{"formula": "bare Ru(0001)", "case": "reaction Ru(acac)3 → C15H20O6Ru* + H* (by C-H scission; Ru(acac)3 = tris(acetylacetonato)ruthenium) at a full inhibitor layer of butanethiol (bound by BuSH → C4H9S* + ½ H2; 5.7 per nm²), less one molecule per cell,, 1.57 nm² cell", "xc": "r2SCAN+rVV10", "reacting C-H distance at the transition state [Å]": 1.80, "reacting H-Ru distance at the transition state [Å]": 1.82, "reacting C-Ru distance at the transition state [Å]": 3.43}
{"formula": "m-HfO2(-111) with surface hydroxyls present as bridging OH (2.3 nm⁻²) and terminal OH (2.3 nm⁻²)", "case": "HfCl4 adsorbed on a full inhibitor layer of (dimethylamino)trimethylsilane (bound by SiMe3(NMe2) + H* → SiC3H9* + C2H7N; 3.1 per nm²), less one molecule per cell,, supercell area of 1.31 nm²", "xc": "transition-state theory on optB88-vdW//r2SCAN+rVV10", "remark": "not checked against measurements; the reference layer relaxed to a lower form; with estimated vibrations", "Arrhenius activation energy of molecular desorption (250 °C) [eV]": 2.16, "log10 of the rate constant of molecular desorption in s⁻¹ (150 °C)": -6.8, "log10 of the rate constant of molecular desorption in s⁻¹ (250 °C)": -1.8, "log10 of the rate constant of molecular desorption in s⁻¹ (350 °C)": 1.5}
{"formula": "amorphous Al2O3 with 7.2 OH per nm², carrying the product of O-H* + MoCp2H2 → O-MoH2(C5H5)* + CpH", "case": "reaction MoH2(C5H5)* + H2 → MoH3(C5H5)* + H* (with that H on an atom that held the fragment), 1.11 nm² cell", "xc": "ωB97M-V//r2SCAN+rVV10", "remark": "not checked against measurements; one patch of a glass that a learned potential made; the slab has a lower form", "activation barrier (from the adsorbed state) [eV]": 1.21, "transition-state energy (relative to the separated reactants) [eV]": 1.08, "reaction energy (from the separated reactants to the adsorbed products) [eV]": 0.40}
{"formula": "amorphous SiO2 with 4.1×10¹⁴ OH/cm²", "case": "reaction [C7H5O2]* + Ru(tmm)(CO)3 → [C7H5O2]Ru(tmm)(CO)2* + CO (Ru(tmm)(CO)3 = tricarbonyl(trimethylenemethane)ruthenium) at a full inhibitor layer of benzoic acid (bound by PhCOOH + OH* → C7H5O2* + H2O; 3.4 per nm²), A = 1.45 nm², P = 10 Pa", "xc": "transition-state theory on ωB97M-V//r2SCAN+rVV10", "remark": "not checked against measurements; one patch of a glass that a learned potential made; the slab has a lower form; with estimated vibrations", "log10 of the net rate per site in s⁻¹, ignoring competing reactions (150 °C)": -16.1, "log10 of the net rate per site in s⁻¹, ignoring competing reactions (250 °C)": -13.3, "log10 of the net rate per site in s⁻¹, ignoring competing reactions (350 °C)": -11.4}
{"formula": "Cu(111) (clean surface)", "case": "reaction Ru(chd)(CO)3 → Ru(chd)(CO)2* + CO* (Ru(chd)(CO)3 = tricarbonyl(1,3-cyclohexadiene)ruthenium) at a full inhibitor layer of butanethiol (bound by BuSH → C4H9S* + ½ H2; 6.1 per nm²), less one molecule per cell,, A = 1.48 nm², P = 10 Pa", "xc": "transition-state theory on optB88-vdW//r2SCAN+rVV10", "remark": "not checked against measurements; with estimated vibrations", "log10 of the rate constant of the reaction from the adsorbed state in s⁻¹ (250 °C)": -15.8}
{"formula": "hydroxylated m-ZrO2(-111) slab carrying 4.5 bridging OH per nm²", "case": "reaction O-H* + MoO2Cl2 → O-MoO2Cl* + HCl at a full inhibitor layer of (dimethylamino)trimethylsilane (bound by SiMe3(NMe2) + H* → SiC3H9* + C2H7N; 3.0 per nm²), A = 1.33 nm², P = 10 Pa", "xc": "transition-state theory on HSE06-D3(BJ)//r2SCAN+rVV10", "remark": "not checked against measurements; from a constrained structure, not a true saddle; the top may be a constrained point on the way into the layer; with estimated vibrations", "log10 of the net rate per site in s⁻¹, ignoring competing reactions (250 °C)": -8.5, "log10 of the net rate per site in s⁻¹, ignoring competing reactions (400 °C)": -6.9, "log10 of the net rate per site in s⁻¹, ignoring competing reactions (550 °C)": -5.9}
{"formula": "amorphous WO3 with 4.1 OH per nm² (a model of tungsten's native oxide), carrying the product of Mo(C6H6)2 → Mo(C6H6)* + C6H6", "case": "reaction Mo(C6H6)* + H2 → MoH(C6H6)* + H* (with that H on an atom that held the fragment), A = 1.46 nm², P = 10 Pa", "xc": "transition-state theory on optB88-vdW//r2SCAN+rVV10", "remark": "not checked against measurements; a higher saddle may lie on the way; a lower path may exist; a spin crossing wasn't calculated; its electronic state is in doubt; one patch of a glass that a learned potential made; the precursor's own reaction is doubtful; the product can fall back, so it assumes a further step that takes 1 s; with estimated vibrations", "log10 of the net rate per site in s⁻¹, ignoring competing reactions (150 °C)": -13.1, "log10 of the net rate per site in s⁻¹, ignoring competing reactions (250 °C)": -12.3, "log10 of the net rate per site in s⁻¹, ignoring competing reactions (350 °C)": -11.8, "log10 of the net rate per site in s⁻¹, ignoring competing reactions (450 °C)": -11.5}
{"formula": "bare C54-TiSi2(001)", "case": "(benzene)(1,3-cyclohexadiene)ruthenium adsorbed, 1.57 nm² cell", "xc": "r2SCAN+rVV10", "remark": "the adsorbed molecule has a nearly broken bond; the slab has a lower form", "shortest distance from the molecule's Ru to the surface's Si [Å]": 2.24, "shortest distance from the molecule's C to the surface's Si [Å]": 1.95, "shortest distance from the molecule's H to the surface's Ti [Å]": 1.94, "elongation of the molecule's most stretched Ru-C bond on adsorption [%]": 90, "net Bader charge of the adsorbed molecule [e]": -2.40}
{"formula": "bare W(110)", "case": "reaction C6H5S* + H2 → PhSH + H* at a full inhibitor layer of benzenethiol (bound by PhSH → C6H5S* + ½ H2; 2.0 per nm²), 1.48 nm² cell, gas at 10 Pa", "xc": "transition-state theory on r2SCAN+rVV10", "remark": "this method missed its lab check on layers' densities and losses; a lower path may exist; the products lie above the transition state", "Arrhenius activation energy of the reaction from the adsorbed state (250 °C) [eV]": 0.95, "log10 of the prefactor of the reaction from the adsorbed state in s⁻¹ (250 °C)": 10.0, "log10 of the rate constant of the reaction from the adsorbed state in s⁻¹ (250 °C)": 0.9, "log10 of the reaction probability per collision (250 °C)": -34.5}
{"formula": "Mo(110) (clean surface)", "case": "reaction MoCl5 → MoCl4* + Cl* at a full inhibitor layer of butyltrihydroxysilane (bound by Si(nBu)(OH)3 → SiC4H11O3* + ½ H2; 5.2 per nm²), supercell area of 1.54 nm²", "xc": "rev-vdW-DF2//r2SCAN+rVV10", "remark": "not checked against measurements; includes a rearrangement of the surface; the inhibitors move aside, over an unknown barrier; the reference layer relaxed to a lower form; the top may be a constrained point on the way into the layer", "transition-state energy (relative to the separated reactants) [eV]": 2.14}
{"formula": "2×1-reconstructed Si(100) with both atoms of each dimer terminated by one H apiece", "case": "reaction Si-H* + MoOCl4 → Si-(MoOCl4·H)*, A = 1.18 nm², P = 10 Pa", "xc": "transition-state theory on optB88-vdW//r2SCAN+rVV10", "remark": "r2SCAN+rVV10 missed its lab check on sticking probabilities; a higher saddle may lie on the way; an electron probably moves on adsorption; the product can fall back, so it assumes a further step that takes 1 s; with estimated vibrations", "log10 of the net rate per site in s⁻¹, ignoring competing reactions (150 °C)": -6.3, "log10 of the net rate per site in s⁻¹, ignoring competing reactions (250 °C)": -7.5, "log10 of the net rate per site in s⁻¹, ignoring competing reactions (350 °C)": -8.3, "log10 of the net rate per site in s⁻¹, ignoring competing reactions (450 °C)": -8.8}
{"formula": "clean CoSi2(111) whose top three atomic planes are Si, Co and Si, in that order", "case": "tetrakis(dimethylamido)hafnium adsorbed on a full inhibitor layer of (dimethylamino)trimethylsilane (bound by SiMe3(NMe2) → SiC5H14N* + H*; 2.7 per nm²), less one molecule per cell,, supercell area of 1.10 nm²", "xc": "transition-state theory on r2SCAN+rVV10", "remark": "not checked against measurements; with estimated vibrations", "Arrhenius activation energy of molecular desorption (250 °C) [eV]": 1.06, "log10 of the prefactor of molecular desorption in s⁻¹ (250 °C)": 19.1, "log10 of the rate constant of molecular desorption in s⁻¹ (150 °C)": 6.5, "log10 of the rate constant of molecular desorption in s⁻¹ (250 °C)": 8.9, "log10 of the rate constant of molecular desorption in s⁻¹ (350 °C)": 10.5}